DFT results

Within r2SCAN, ScTiCu₄GaAl in P4/mmm is found to have a D(E) averaged from about 0.4 eV below to about 0.4 eV above EF of 0.294 states/eV per atom.

The Cu_Mg defect in MgZrSb₂ in P3̄m1 (substituted fraction x = 1/9) was studied in PET-OMat-S (machine-learned potential), where its energy of substitution equals 1.20 eV.